Simulation summary

With HSE06 hybrid DFT, we obtain for monoclinic Ag₂FeTeO₆ [P2₁/c, #14] a calculated band gap of 0.00 eV.
With HSE06 hybrid DFT, we obtain for rhombohedral Cs₂LiMoCl₆ [R-3m, #166] a calculated band gap of 3.61 eV.